Relaxed structures from a DFT study of these cases:
- an As dangling bond (backed by one Al, one Ga and one In) with added S near the interface of Al2O3 on As-terminated In0.5Ga0.5As(001)
- an As dangling bond (backed by one Al, one Ga and one In) near the interface of Al2O3 on As-terminated In0.5Ga0.5As(001)

They can include metastable forms and reference structures, such as a clean host or a free molecule. Learned potentials proposed many of the starting structures, and made any amorphous part.

A periodic cell (Al58As56Ga24H3In24O81S, charge -1), relaxed in r2SCAN:
247
Lattice="11.849 0 0 0 11.7451 0 -0.5169 -0.4714 31.2563" pbc="T T T"
S 4.312 5.777 0.032
As 4.033 3.474 0.125
As 1.022 0.671 0.281
As 8.2 7.709 0.287
As 8.237 1.875 0.375
As 10.709 4.769 0.425
As 0.657 6.51 0.48
As 3.584 9.349 0.618
As 9.713 9.654 0.657
In 0.061 2.712 1.606
In 5.911 8.707 1.56
In 6.031 2.688 1.688
Ga 2.784 11.443 1.66
Ga 2.715 5.959 1.806
Ga 8.73 11.706 1.815
Ga 9.086 5.88 1.892
In 11.758 8.594 1.937
As 4.307 1.179 3.097
As 7.496 4.34 3.147
As 10.264 1.339 3.234
As 1.665 4.133 3.181
As 4.315 7.236 3.246
As 7.409 10.122 3.247
As 1.507 10.09 3.341
As 10.241 7.213 3.55
Ga 3.014 2.683 4.623
Ga 8.828 2.795 4.625
In 0.046 5.562 4.723
In 5.823 5.666 4.69
Ga 2.911 8.625 4.742
In 5.795 11.544 4.724
Ga 8.764 8.694 4.797
In 11.745 11.577 4.76
As 7.435 1.32 6.119
As 1.579 1.291 6.152
As 4.269 4.17 6.176
As 10.17 4.211 6.174
As 1.544 7.136 6.189
As 7.386 7.177 6.187
As 4.234 10.095 6.236
As 10.145 10.132 6.244
In -0.061 2.734 7.61
Ga 2.887 5.659 7.615
Ga 8.79 5.72 7.61
In -0.088 8.605 7.644
Ga 8.773 11.62 7.629
In 5.862 2.736 7.657
In 5.823 8.627 7.696
Ga 2.877 11.575 7.665
As 4.243 1.289 9.146
As 10.156 1.304 9.092
As 1.496 4.235 9.096
As 7.426 4.262 9.107
As 4.208 7.126 9.108
As 10.126 7.173 9.122
As 1.497 10.099 9.118
As 7.421 10.15 9.116
Ga 8.803 2.79 10.531
Ga 2.855 2.778 10.557
In -0.148 5.663 10.563
In 5.786 5.687 10.596
Ga 2.843 8.588 10.558
Ga 8.769 8.681 10.58
In -0.117 11.573 10.565
In 5.838 11.577 10.631
As 1.446 1.359 12.01
As 7.437 1.388 12.04
As 1.426 7.144 12.021
As 7.367 7.204 12.025
As 4.242 10.025 12.014
As 4.186 4.218 12.087
As 10.136 4.184 12.072
As 10.141 10.145 12.069
Ga 2.844 -0.182 13.315
Ga 8.711 5.692 13.418
Ga 8.82 -0.036 13.498
Ga 2.724 5.65 13.499
In -0.132 8.627 13.52
In -0.116 2.76 13.618
In 5.849 2.813 13.572
In 5.805 8.612 13.612
As 4.175 1.231 14.801
As 1.467 10.236 14.83
As 10.013 7.129 14.887
As 7.462 10.257 14.9
As 4.045 7.1 14.951
As 7.354 4.411 15.065
As 10.163 1.331 15.17
As 1.425 4.231 15.157
Ga 2.88 8.844 16.282
Ga 8.825 8.77 16.329
In 5.664 -0.218 16.364
Ga 2.807 2.501 16.419
Ga 8.723 2.928 16.476
In 11.555 5.769 16.498
In -0.06 -0.25 16.626
In 5.549 5.703 16.593
As 0.788 7.958 17.518
As 6.609 7.969 17.508
H 8.428 0.337 17.753
As 2.135 0.573 17.805
As 7.321 1.373 17.76
As 4.56 3.509 17.78
As 10.677 9.45 17.948
As 4.693 9.6 17.866
As 9.962 4.53 18.242
H 1.118 7.675 18.97
Al 2.971 3.974 19.423
O 9.58 -0.238 19.731
O 1.367 4.684 19.723
Al -0.204 3.763 19.849
O 6.848 5.909 19.818
O -0.04 1.975 19.943
Al 6.891 7.862 19.903
Al 8.602 5.729 19.976
Al 1.538 1.076 20.082
Al 7.427 1.767 20.185
O 6.911 9.633 20.18
O 4.487 0.388 20.304
O 8.738 7.506 20.398
Al 10.365 1.066 20.485
O 9.096 2.352 20.508
O 3.778 5.195 20.536
Al 8.296 10.692 20.511
O 2.7 2.526 20.636
Al 5.585 10.841 20.59
Al 4.463 2.004 20.739
O 6.069 2.826 20.691
O 7.087 0.187 20.929
Al 5.436 5.768 20.86
Al 2.082 5.875 21.009
O 5.413 7.536 21.06
O 1.092 -0.093 21.285
O 2.586 7.552 21.377
O 11.102 3.884 21.569
O 8.703 4.982 21.607
O 0.333 6.421 21.554
Al 9.799 8.276 21.661
O -0.358 8.923 21.832
O 9.081 9.904 21.883
Al 9.288 3.339 22.007
Al 4.102 8.338 21.984
O 4.688 10.056 21.979
O 10.453 0.762 22.262
Al 6.142 3.356 22.446
O 6.195 5.157 22.389
Al 1.029 7.877 22.364
Al 0.591 10.431 22.373
O 4.374 2.702 22.47
O 1.936 4.802 22.468
O 7.753 2.566 22.639
Al 0.132 5.027 22.598
Al 2.673 3.241 22.719
Al 7.878 5.925 22.926
O 9.249 7.192 22.985
O 1.872 9.415 23.017
Al 9.674 10.89 23.229
Al 11.366 1.872 23.311
O 1.189 2.467 23.266
Al 4.744 11.009 23.54
O 5.836 0.777 23.73
O 10.05 3.018 23.657
O 4.059 7.721 23.682
O 11.352 10.76 23.822
O 8.428 0.09 24.033
O 3.484 0.546 24.066
Al 7.395 1.537 24.051
O 1.187 7.291 24.051
O 7.047 7.105 24.185
O 6.084 3.163 24.287
O 11.371 5.198 24.275
O 6.091 10.05 24.332
Al 4.585 1.973 24.424
O 8.26 4.876 24.389
Al 2.531 8.572 24.531
O 8.997 9.488 24.511
O 3.177 3.344 24.579
Al 8.754 7.763 24.611
Al 5.353 7.181 24.748
O 3.709 9.987 24.788
Al 9.91 4.301 24.888
O -0.073 1.432 24.98
Al 7.657 10.498 24.956
Al 6.646 4.6 25.135
Al 1.46 2.444 25.16
O 5.096 5.48 25.268
Al 0.78 6.053 25.289
Al -0.191 -0.241 25.401
Al 2.958 -0.273 25.614
Al 3.556 4.641 25.801
O 7.764 1.649 25.886
O 2.453 5.949 25.884
Al 5.261 9.863 25.939
O 1.298 10.79 25.935
O 9.503 7.015 25.954
O 2.398 1.344 26.196
O 4.875 2.056 26.248
O 0.911 3.774 26.16
O 5.284 8.11 26.256
O 2.17 8.491 26.284
O 9.79 3.454 26.429
O 10.259 0.082 26.482
Al 9.412 1.676 26.634
O 7.045 10.257 26.578
O 6.803 4.082 26.778
O 4.358 11.136 26.8
Al 6.459 2.332 26.908
O 0.26 6.728 26.851
Al 10.562 7.566 27.214
O 11.091 9.275 27.238
Al 1.083 9.604 27.339
O 3.345 3.889 27.441
Al 2.095 7.038 27.415
Al 3.38 2.066 27.483
Al 1.077 3.706 27.918
Al 5.173 7.654 27.992
Al 10.542 10.837 27.987
O 3.774 6.598 28.135
Al 9.631 3.738 28.298
Al 6.704 4.892 28.348
Al 7.625 10.061 28.253
O 9.237 1.984 28.378
O 6.557 6.633 28.395
O 8.355 8.516 28.4
O 0.38 11.145 28.38
O 1.723 2.117 28.526
O 6.744 2.138 28.629
O 11.306 4.138 28.623
O 1.723 8.469 28.636
Al 4.676 11.236 28.569
O 1.629 5.335 28.686
O 4.664 9.195 28.711
O 8.97 11.164 28.704
O 4.359 1.311 28.753
O 8.417 4.956 28.769
O 10.315 6.787 28.81
Al 3.544 5.03 28.977
O 6.465 11.226 28.967
O 5.272 4.226 29.088
Al 8.409 6.9 29.094
O 2.903 11.028 29.123
Al 1.494 0.467 29.333
Al 7.868 0.837 29.287
Al -0.127 5.745 29.341
Al 3.031 9.279 29.555
Al 5.294 2.504 29.713
H 9.636 9.401 30.489

A periodic cell (Al58As56Ga24H3In24O81S, charge -1), relaxed in r2SCAN:
247
Lattice="11.849 0 0 0 11.7451 0 -0.5169 -0.4714 31.2563" pbc="T T T"
As 0.958 0.672 0.258
As 8.028 2.005 0.312
As 8.231 7.785 0.303
As 10.996 5.049 0.461
As 1.075 6.669 0.537
As 3.593 9.395 0.641
As 9.768 9.739 0.663
S 4.744 5.163 0.92
In 0.18 2.825 1.521
In 5.929 8.782 1.574
Ga 2.785 11.525 1.609
Ga 8.683 0.083 1.786
In 5.976 3.017 1.808
Ga 9.21 6.05 1.888
In 0.064 8.698 1.901
Ga 2.921 5.903 2.146
As 4.249 1.398 3.027
As 10.277 1.491 3.138
As 7.661 4.502 3.204
As 7.407 10.245 3.238
As 1.602 4.2 3.317
As 4.391 7.423 3.399
As 1.563 10.239 3.372
As 10.331 7.401 3.543
In 5.808 0.01 4.648
Ga 8.917 2.916 4.644
In 11.749 -0.01 4.704
Ga 3.007 2.799 4.708
In 5.94 5.813 4.736
In 0.038 5.724 4.788
Ga 2.953 8.811 4.817
Ga 8.809 8.844 4.79
As 7.479 1.449 6.105
As 1.581 1.386 6.185
As 4.335 4.297 6.179
As 10.214 4.328 6.23
As 1.593 7.272 6.217
As 7.473 7.323 6.227
As 4.298 10.299 6.242
As 10.193 10.278 6.232
Ga 8.803 -0.009 7.626
Ga 2.942 5.777 7.623
In -0.058 8.736 7.648
Ga 2.904 -0.047 7.698
In 5.906 2.846 7.665
In -0.016 2.853 7.654
Ga 8.833 5.833 7.654
In 5.868 8.779 7.687
As 10.185 1.409 9.102
As 1.556 4.351 9.113
As 7.459 4.366 9.128
As 4.263 7.253 9.099
As 10.176 7.29 9.14
As 1.533 10.206 9.135
As 7.47 10.265 9.129
As 4.282 1.406 9.16
Ga 8.832 2.884 10.548
In -0.093 -0.075 10.577
In 5.869 -0.069 10.639
Ga 2.896 2.883 10.577
In -0.108 5.763 10.574
In 5.815 5.795 10.603
Ga 2.879 8.683 10.562
Ga 8.805 8.781 10.595
As 1.48 1.449 12.014
As 1.466 7.235 12.028
As 7.406 7.292 12.034
As 4.28 10.111 12.015
As 7.47 1.472 12.053
As 4.226 4.316 12.099
As 10.172 4.275 12.076
As 10.178 10.231 12.086
Ga 2.869 -0.11 13.313
Ga 8.739 5.767 13.43
Ga 8.844 0.036 13.512
Ga 2.75 5.732 13.507
In -0.104 8.695 13.533
In -0.093 2.836 13.622
In 5.874 2.889 13.582
In 5.834 8.687 13.618
As 4.202 1.291 14.797
As 1.504 10.299 14.833
As 10.045 7.191 14.904
As 7.491 10.318 14.912
As 4.076 7.172 14.954
As 7.382 4.475 15.072
As 10.19 1.397 15.171
As 1.45 4.303 15.157
Ga 8.855 8.83 16.346
Ga 2.904 8.898 16.296
In 5.683 -0.164 16.367
Ga 2.829 2.565 16.405
Ga 8.744 2.98 16.482
In -0.273 5.814 16.518
In -0.039 -0.198 16.617
In 5.559 5.75 16.59
As 0.817 8.007 17.52
As 6.638 7.998 17.513
H 8.45 0.376 17.736
As 2.157 0.628 17.788
As 7.341 1.412 17.751
As 4.585 3.548 17.764
As 4.736 9.641 17.875
As 10.713 9.505 17.961
As 9.982 4.529 18.236
H 1.161 7.739 18.971
Al 2.971 3.915 19.419
O 9.542 -0.29 19.728
O 1.364 4.622 19.716
Al -0.209 3.707 19.843
O 6.84 5.86 19.803
O -0.06 1.917 19.939
Al 6.881 7.807 19.91
Al 8.595 5.681 19.975
Al 1.526 1.028 20.078
Al 7.407 1.725 20.185
O 6.894 9.567 20.211
O 4.433 0.317 20.319
O 8.731 7.452 20.399
Al 10.345 1.005 20.481
O 9.083 2.301 20.499
O 3.767 5.128 20.547
Al 8.266 10.64 20.52
O 2.69 2.474 20.643
Al 5.546 10.77 20.567
O 6.03 2.764 20.692
Al 4.438 1.923 20.777
Al 5.427 5.702 20.849
O 7.047 0.138 20.894
Al 2.072 5.807 21.009
O 5.398 7.468 21.053
O 1.071 -0.157 21.262
O 2.574 7.49 21.36
O 0.324 6.361 21.542
O 11.083 3.836 21.555
O 8.685 4.926 21.601
Al 9.78 8.217 21.67
O 11.474 8.862 21.817
O 9.062 9.844 21.883
Al 9.274 3.284 21.998
Al 4.086 8.267 21.983
O 4.67 9.981 21.974
O 10.429 0.689 22.256
Al 1.02 7.825 22.339
Al 6.122 3.294 22.446
O 6.182 5.09 22.379
Al 0.575 10.371 22.362
O 4.35 2.627 22.487
O 1.914 4.734 22.468
O 7.734 2.498 22.62
Al 0.112 4.97 22.588
Al 2.64 3.169 22.719
Al 7.858 5.863 22.924
O 9.227 7.132 22.994
O 1.858 9.357 23.007
Al 9.652 10.815 23.234
Al 11.34 1.791 23.311
O 1.16 2.384 23.258
Al 4.726 10.922 23.538
O 10.037 2.954 23.643
O 5.815 0.697 23.697
O 4.036 7.643 23.676
O 11.332 10.681 23.814
O 8.4 0.012 24.027
Al 7.369 1.461 24.03
O 1.174 7.239 24.023
O 3.464 0.448 24.061
O 7.019 7.032 24.187
O 6.069 3.087 24.283
O 11.352 5.141 24.265
O 6.065 9.97 24.346
Al 4.558 1.882 24.401
O 8.241 4.804 24.378
Al 2.505 8.496 24.542
O 8.974 9.416 24.519
O 3.139 3.253 24.568
Al 8.723 7.691 24.626
Al 5.323 7.105 24.747
O 3.688 9.893 24.793
Al 9.895 4.236 24.875
O -0.104 1.335 24.973
Al 7.632 10.424 24.966
Al 6.625 4.533 25.126
Al 1.428 2.348 25.16
O 5.065 5.399 25.238
Al 0.747 6.036 25.261
Al -0.215 -0.338 25.403
Al 2.935 -0.373 25.612
Al 3.523 4.566 25.759
O 7.738 1.578 25.859
O 2.4 5.848 25.883
O 1.272 10.679 25.929
O 9.433 6.935 25.985
Al 5.233 9.763 25.954
O 2.366 1.238 26.184
O 4.853 1.937 26.213
O 0.858 3.644 26.174
O 5.239 8.004 26.274
O 2.156 8.371 26.304
O 9.756 3.375 26.407
O 10.223 -0.006 26.472
Al 9.38 1.59 26.61
O 7.019 10.165 26.589
O 6.773 4.021 26.774
O 0.196 6.691 26.789
O 4.329 11.036 26.807
Al 6.425 2.263 26.87
Al 10.517 7.484 27.235
O 11.052 9.194 27.24
Al 1.052 9.484 27.33
Al 3.361 1.972 27.449
O 3.382 3.787 27.37
Al 2.014 6.884 27.476
Al 0.985 3.625 27.922
Al 5.106 7.53 28.015
Al 10.502 10.752 27.983
Al 9.578 3.655 28.248
O 3.732 6.437 28.232
Al 7.6 9.977 28.263
O 9.178 1.909 28.35
Al 6.701 4.833 28.352
O 6.553 6.577 28.407
O 8.383 8.454 28.404
O 0.338 11.063 28.374
O 1.696 2.036 28.503
O 6.679 2.038 28.576
O 1.495 5.296 28.607
Al 4.638 11.153 28.574
O 4.317 1.223 28.739
O 11.234 3.998 28.663
O 1.68 8.377 28.653
O 4.616 9.085 28.719
O 8.929 11.107 28.706
O 8.407 4.878 28.79
O 10.305 6.698 28.844
Al 3.528 4.767 28.938
O 6.428 11.128 28.986
Al 8.403 6.842 29.108
O 2.86 10.943 29.11
Al 7.807 0.78 29.249
O 5.321 4.176 29.161
Al 1.457 0.385 29.301
Al -0.224 5.59 29.476
Al 2.987 9.197 29.551
Al 5.243 2.414 29.73
H 9.639 9.471 30.478
As 3.061 3.202 30.844

A periodic cell (Al58As56Ga24H3In24O81S, charge +1), relaxed in r2SCAN:
247
Lattice="11.849 0 0 0 11.7451 0 -0.5169 -0.4714 31.2563" pbc="T T T"
As 8.034 2.042 0.21
As 3.888 4.396 0.187
As 8.361 7.781 0.17
As 0.929 0.666 0.329
As 10.617 4.805 0.347
As 0.602 6.496 0.349
As 9.778 9.778 0.607
As 3.693 9.455 1.002
In 6.212 8.878 1.189
In 11.791 2.781 1.578
In 5.688 3.073 1.637
Ga 8.595 0.053 1.705
Ga 2.44 5.643 1.768
Ga 9.075 5.948 1.852
In 11.757 8.583 1.866
Ga 2.597 11.604 1.9
As 3.793 7.53 2.762
As 7.38 4.513 3.031
As 4.159 1.411 3.078
As 10.042 1.49 3.115
As 7.304 10.237 3.165
As 1.34 4.166 3.334
As 1.252 10.213 3.39
As 10.148 7.34 3.499
In 5.744 5.97 4.494
In 5.661 -0.069 4.634
Ga 8.638 2.921 4.586
In 11.503 0.04 4.723
Ga 2.843 2.833 4.678
Ga 2.671 8.739 4.694
Ga 8.692 8.851 4.736
In 11.667 5.698 4.82
As 4.171 4.443 6.011
As 1.426 1.394 6.12
As 7.285 1.429 6.054
As 7.267 7.363 6.101
As 4.096 10.191 6.112
As 9.968 4.285 6.173
As 1.404 7.25 6.18
As 10.015 10.273 6.218
Ga 2.75 -0.085 7.603
Ga 8.63 -0.004 7.611
In 11.654 2.844 7.609
In 5.732 2.929 7.55
Ga 2.786 5.801 7.592
Ga 8.619 5.824 7.583
In 11.639 8.749 7.634
In 5.688 8.78 7.645
As 4.127 1.428 9.017
As 1.399 4.351 9.034
As 10.037 1.396 9.06
As 7.286 4.372 9.073
As 4.118 7.248 9.063
As 9.993 7.28 9.05
As 1.397 10.213 9.085
As 7.298 10.262 9.074
Ga 2.754 2.875 10.504
Ga 8.692 2.889 10.498
In 11.592 5.777 10.51
Ga 2.745 8.693 10.528
Ga 8.655 8.777 10.547
In 11.629 -0.07 10.553
In 5.717 -0.021 10.563
In 5.671 5.801 10.588
As 4.159 10.136 11.943
As 1.366 1.453 11.966
As 7.342 1.477 11.992
As 4.097 4.289 12.04
As 10.053 4.273 12.009
As 1.336 7.231 11.963
As 7.284 7.289 11.995
As 10.048 10.215 12.025
Ga 2.767 -0.098 13.278
Ga 8.638 5.76 13.388
Ga 8.726 0.035 13.46
Ga 2.638 5.726 13.452
In -0.22 8.693 13.489
In -0.199 2.853 13.582
In 5.773 2.894 13.553
In 5.724 8.722 13.566
As 4.123 1.285 14.763
As 1.4 10.293 14.77
As 3.978 7.185 14.875
As 9.948 7.177 14.858
As 7.387 10.329 14.875
As 7.305 4.469 15.038
As 10.092 1.391 15.112
As 1.364 4.303 15.109
Ga 2.828 8.914 16.241
Ga 8.751 8.818 16.294
In 5.595 -0.159 16.372
Ga 2.771 2.574 16.378
Ga 8.669 2.965 16.467
In 5.476 5.783 16.52
In 11.506 5.823 16.477
In -0.126 -0.198 16.564
As 0.737 8.02 17.47
As 6.565 8 17.496
H 8.399 0.359 17.746
As 2.093 0.596 17.704
As 4.553 3.594 17.684
As 7.29 1.398 17.778
As 4.646 9.625 17.845
As 10.616 9.505 17.891
As 9.994 4.512 18.237
H 1.069 7.743 18.923
Al 3.019 3.926 19.418
O 9.619 -0.245 19.76
O 1.415 4.647 19.766
O 6.877 5.884 19.809
O -0.011 1.952 19.939
Al -0.155 3.737 19.851
Al 6.915 7.829 19.894
Al 1.566 1.038 20.008
Al 8.633 5.701 19.962
Al 7.427 1.741 20.22
O 6.948 9.598 20.196
O 4.511 0.286 20.378
O 8.783 7.476 20.376
Al 10.397 1.065 20.505
O 9.108 2.332 20.52
O 2.76 2.426 20.481
Al 8.345 10.654 20.514
O 3.821 5.119 20.575
O 6.018 2.742 20.749
Al 5.65 10.791 20.68
Al 4.43 1.891 20.842
Al 5.471 5.719 20.86
O 7.141 0.149 20.971
Al 2.15 5.784 21.072
O 5.459 7.488 21.085
O 1.154 -0.127 21.239
O 2.66 7.463 21.456
O 11.142 3.842 21.584
O 8.725 4.96 21.601
O 0.407 6.373 21.616
Al 9.866 8.223 21.636
O -0.278 8.885 21.839
O 9.153 9.848 21.874
Al 9.318 3.328 22.007
Al 4.168 8.272 22.05
O 4.782 9.983 22.072
O 10.499 0.774 22.298
Al 0.705 10.397 22.341
O 6.21 5.102 22.398
Al 1.101 7.843 22.394
O 4.321 2.619 22.55
Al 6.124 3.305 22.487
O 1.95 4.685 22.54
O 7.772 2.56 22.637
Al 0.157 4.975 22.62
Al 7.876 5.896 22.91
Al 2.698 3.199 23.013
O 9.301 7.138 22.96
O 1.976 9.388 23.032
Al 9.772 10.841 23.19
Al 11.355 1.856 23.419
O 1.234 2.313 23.513
Al 4.835 10.931 23.623
O 5.922 0.723 23.744
O 10.076 3.055 23.681
O 4.117 7.666 23.763
O -0.391 10.758 23.792
O 8.5 -0.016 23.981
Al 7.521 1.448 23.981
O 1.203 7.339 24.119
O 3.577 0.446 24.199
O 7.098 7.11 24.172
O 6.08 3.11 24.331
O -0.392 5.165 24.312
O 8.252 4.864 24.389
O 6.18 10.007 24.439
Al 4.669 1.868 24.515
Al 8.819 7.704 24.579
Al 2.601 8.537 24.584
O 9.103 9.42 24.567
O 3.261 3.248 24.764
Al 5.438 7.166 24.819
Al 9.92 4.393 24.889
O 3.803 9.904 24.889
Al 7.775 10.453 25.015
O -0.282 1.406 25.18
Al 6.68 4.527 25.174
O 5.169 5.455 25.336
Al 0.781 6.1 25.307
Al -0.159 -0.382 25.426
Al 1.487 2.306 25.374
O 8.067 1.678 25.733
Al 3.025 11.343 25.724
Al 3.65 4.599 25.94
O 2.408 5.776 25.869
O 9.62 6.867 25.863
O 1.341 10.654 25.963
Al 5.376 9.835 26.056
O 5.031 1.806 26.328
O 2.47 1.192 26.35
Al 9.805 1.672 26.426
O 0.957 3.545 26.408
O 9.921 3.534 26.409
O 5.444 8.082 26.358
O 2.256 8.342 26.364
O 10.302 -0.126 26.519
O 7.138 10.374 26.655
Al 6.692 2.15 26.758
O 6.864 3.932 26.796
O 0.283 6.602 26.963
O 4.31 10.91 27.024
Al 10.55 7.501 27.193
O 11.177 9.154 27.256
Al 2.206 6.827 27.441
Al 1.157 9.427 27.39
O 3.517 3.711 27.533
Al 3.564 1.888 27.609
O 3.945 6.284 27.871
Al 5.232 7.462 28.034
Al 10.636 10.699 28.014
Al 1.231 3.556 28.116
Al 9.838 3.745 28.215
O 9.659 1.944 28.27
O 8.45 8.435 28.253
Al 7.671 10 28.33
O 7.07 1.653 28.374
Al 6.821 4.696 28.394
O 6.648 6.45 28.418
O 0.491 10.972 28.456
O 1.902 1.954 28.713
O -0.388 4.108 28.739
O 8.537 4.833 28.738
O 1.796 5.28 28.692
O 1.725 8.225 28.728
O 10.326 6.715 28.773
Al 4.67 10.953 28.792
O 9.08 11.086 28.801
O 4.492 1.1 28.949
O 4.532 8.787 28.947
Al 3.768 4.863 29.001
Al 8.457 6.819 28.993
Al 0.023 5.81 29.139
Al 8.473 0.976 29.237
O 5.556 3.775 29.187
O 6.347 10.683 29.208
Al 1.575 0.3 29.455
O 2.953 10.771 29.476
Al 5.824 2.041 29.629
Al 2.973 8.959 29.753
H 9.722 9.503 30.447
S 4.37 5.916 30.933

A periodic cell (Al58As56Ga24H3In24O81S, net moment 1 μB), relaxed in r2SCAN:
247
Lattice="11.849 0 0 0 11.7451 0 -0.5169 -0.4714 31.2563" pbc="T T T"
As 3.85 4.311 0.228
As 0.967 0.726 0.253
As 7.928 2.009 0.254
As 8.169 7.707 0.261
As 10.646 4.803 0.411
As 0.689 6.435 0.501
As 4.013 9.963 0.639
As 9.626 9.681 0.651
In 11.768 2.727 1.583
In 5.893 8.462 1.635
In 5.723 3.059 1.696
Ga 2.659 11.674 1.774
Ga 8.487 11.704 1.754
Ga 9.044 5.926 1.884
In 11.709 8.561 1.871
Ga 2.553 5.517 1.957
As 10.062 1.341 3.116
As 4.181 1.387 3.126
As 7.43 4.426 3.143
As 4.088 7.128 3.16
As 7.255 10.109 3.24
As 1.442 10.091 3.268
As 1.316 4.034 3.417
As 10.159 7.288 3.54
Ga 8.7 2.807 4.601
In 11.612 11.592 4.647
In 5.726 5.733 4.686
Ga 2.806 8.617 4.706
In 5.673 11.616 4.676
Ga 2.848 2.723 4.761
Ga 8.674 8.755 4.799
In 11.681 5.639 4.851
As 7.33 1.34 6.098
As 1.423 1.251 6.155
As 4.183 4.23 6.187
As 10.001 4.199 6.209
As 1.453 7.173 6.2
As 7.295 7.223 6.177
As 4.131 10.117 6.169
As 10.075 10.175 6.221
Ga 8.69 -0.096 7.617
In 11.68 2.746 7.62
Ga 2.805 5.701 7.636
Ga 8.653 5.731 7.632
In 5.77 2.762 7.657
In 11.672 8.647 7.654
In 5.729 8.681 7.676
Ga 2.76 11.553 7.653
As 4.145 1.289 9.104
As 10.065 1.316 9.095
As 1.413 4.25 9.076
As 7.319 4.275 9.127
As 4.137 7.167 9.1
As 10.036 7.185 9.099
As 1.412 10.108 9.136
As 7.346 10.175 9.096
Ga 2.78 2.788 10.54
Ga 8.723 2.807 10.538
In 5.76 -0.141 10.613
In 11.654 -0.149 10.576
In 5.697 5.72 10.61
In 11.624 5.685 10.552
Ga 2.772 8.603 10.57
Ga 8.693 8.696 10.57
As 1.387 1.372 12.003
As 7.368 1.395 12.03
As 1.361 7.149 12.012
As 7.306 7.217 12.021
As 4.185 10.041 12
As 4.118 4.22 12.073
As 10.077 4.195 12.058
As 10.073 10.147 12.058
Ga 2.794 -0.169 13.309
Ga 8.661 5.7 13.411
Ga 8.759 -0.03 13.491
Ga 2.667 5.655 13.492
In -0.189 8.636 13.516
In -0.167 2.779 13.614
In 5.798 2.829 13.57
In 5.754 8.635 13.609
As 4.139 1.233 14.79
As 1.423 10.238 14.814
As 4.001 7.109 14.929
As 9.967 7.129 14.879
As 7.413 10.268 14.9
As 1.385 4.238 15.148
As 7.32 4.414 15.058
As 10.122 1.33 15.151
Ga 8.78 8.771 16.319
Ga 2.847 8.853 16.271
In 5.621 -0.209 16.379
Ga 2.787 2.513 16.408
Ga 8.694 2.923 16.472
In 11.524 5.777 16.488
In -0.093 -0.245 16.615
In 5.512 5.718 16.57
As 0.755 7.966 17.502
As 6.581 7.965 17.506
H 8.415 0.323 17.743
As 4.565 3.521 17.737
As 2.121 0.565 17.768
As 7.31 1.363 17.773
As 10.64 9.454 17.928
As 4.662 9.59 17.863
As 9.981 4.507 18.242
H 1.081 7.677 18.953
Al 3.013 3.959 19.422
O 9.619 -0.235 19.73
O 1.409 4.675 19.736
Al -0.163 3.757 19.849
O 6.88 5.901 19.818
O -0.001 1.973 19.941
Al 6.92 7.851 19.899
Al 8.634 5.715 19.968
Al 1.58 1.073 20.055
Al 7.46 1.755 20.201
O 6.949 9.627 20.171
O 4.536 0.362 20.314
O 8.776 7.491 20.389
Al 10.41 1.062 20.488
O 9.134 2.34 20.518
O 3.822 5.172 20.546
Al 8.345 10.677 20.503
O 2.753 2.496 20.579
Al 5.643 10.833 20.624
O 6.086 2.799 20.712
Al 4.485 1.971 20.771
Al 5.474 5.757 20.867
O 7.143 0.172 20.955
Al 2.133 5.851 21.021
O 5.455 7.526 21.073
O 1.154 -0.093 21.268
O 2.638 7.531 21.382
O 11.149 3.871 21.578
O 8.744 4.968 21.599
O 0.384 6.407 21.572
Al 9.858 8.253 21.641
O -0.293 8.919 21.808
O 9.139 9.877 21.866
Al 9.338 3.332 22.01
Al 4.142 8.332 21.996
O 4.747 10.045 22.008
O 10.517 0.75 22.267
Al 1.086 7.878 22.35
Al 0.668 10.424 22.348
O 6.236 5.14 22.396
O 4.391 2.682 22.495
Al 6.17 3.341 22.461
O 1.983 4.792 22.496
O 7.794 2.57 22.639
Al 0.177 5.01 22.606
Al 2.722 3.253 22.821
Al 7.926 5.909 22.915
O 9.309 7.168 22.973
O 1.959 9.419 22.998
Al 9.751 10.862 23.2
Al 11.423 1.856 23.332
O 1.249 2.446 23.325
Al 4.801 10.993 23.566
O 5.893 0.768 23.727
O 10.103 3.005 23.67
O 4.103 7.719 23.7
O 11.426 10.726 23.804
O 8.49 0.04 23.993
Al 7.48 1.491 24.005
O 3.543 0.52 24.12
O 1.205 7.348 24.055
O 7.101 7.09 24.178
O 6.113 3.156 24.309
O 11.428 5.184 24.29
O 8.307 4.864 24.387
O 6.156 10.044 24.352
Al 4.641 1.947 24.45
Al 2.583 8.581 24.541
O 9.076 9.453 24.511
O 3.239 3.31 24.642
Al 8.818 7.732 24.6
Al 5.41 7.185 24.751
O 3.78 9.968 24.835
Al 9.955 4.297 24.898
Al 7.741 10.467 24.949
O -0.033 1.384 25.005
Al 6.684 4.611 25.126
Al 1.517 2.376 25.234
O 5.133 5.487 25.268
Al 0.782 6.125 25.265
Al -0.127 -0.304 25.39
Al 3.032 -0.305 25.672
O 7.905 1.657 25.803
Al 3.607 4.639 25.836
O 2.426 5.874 25.844
O 9.558 6.974 25.946
O 1.361 10.734 25.945
Al 5.35 9.856 25.964
O 2.474 1.291 26.285
O 4.947 1.968 26.274
O 0.954 3.647 26.262
O 5.398 8.106 26.27
O 2.234 8.431 26.305
O 9.865 3.454 26.447
O 10.323 0.022 26.479
Al 9.54 1.659 26.596
O 7.141 10.267 26.585
Al 6.567 2.3 26.781
O 6.834 4.062 26.766
O 0.286 6.717 26.861
O 4.432 11.086 26.874
Al 10.58 7.541 27.232
O 11.153 9.236 27.262
Al 1.146 9.534 27.345
Al 2.144 6.941 27.409
O 3.473 3.858 27.474
Al 3.498 2.035 27.553
Al 1.158 3.66 27.988
O 3.869 6.486 27.951
Al 5.234 7.579 27.978
Al 10.629 10.806 27.985
Al 9.73 3.693 28.304
Al 7.699 9.993 28.252
O 9.4 1.917 28.37
O 6.907 1.957 28.438
Al 6.766 4.798 28.371
O 6.606 6.539 28.405
O 8.416 8.436 28.359
O 0.462 11.102 28.398
O 1.851 2.094 28.612
Al 4.756 11.188 28.638
O -0.46 4.094 28.7
O 1.696 5.345 28.664
O 1.781 8.394 28.669
O 9.057 11.089 28.727
O 8.483 4.882 28.769
O 10.359 6.739 28.825
O 4.698 9.077 28.772
O 4.448 1.284 28.897
Al 3.691 5.003 28.974
O 6.541 11.111 29.022
Al 8.447 6.824 29.073
Al 8.025 0.781 29.222
O 5.427 4.008 29.187
O 2.967 10.98 29.154
Al 1.565 0.437 29.343
Al -0.05 5.733 29.334
Al 3.072 9.218 29.554
Al 5.659 2.295 29.708
H 9.527 9.422 30.477
S 4.063 5.963 30.989
